Co6Ni3Cu (Amm2), (1 1 0)-oriented surface, d_slab = 7.6 Å by EAM (force field) → surface energy 2.2 J/m²